Computed values

ordered Mg<sub>0.75</sub>Cd<sub>0.25</sub>Te (space group #215), substitutional Nb impurity at the Cd site, an ordered alloy | HSE | nearest-neighbour Nb–Te distance, charge state +1 2.77 Å | Nb dopant offset from the lattice site at q = +1 0.01 Å | nearest-neighbour Nb–Te distance, charge state 0 2.81 Å | Nb dopant offset from the lattice site at q = 0 0.15 Å
transition state of the gas-phase abstraction Ru(cymene)(chd) + CH3 → Ru(cyclo[C(CH(CH2)(CH3))CHCHC(CH3)CHCH])(chd) + CH4, doublet path; chd: 1,3-cyclohexadiene, cymene: p-cymene | ωB97X-D3(BJ) | C···H separation in the bond undergoing cleavage 1.32 Å | C–H Mayer BO (bond being broken) 0.53 | C···H separation in the nascent bond 1.37 Å | Mayer bond order of the forming C-H bond 0.54